1. antiperovskite Cr3GaN [Pm-3m], -3.6% biaxial strain in the (001) plane: r2SCAN frequency of the lowest Γ-point optical mode (negative values denote imaginary frequencies) -91.39 cm-1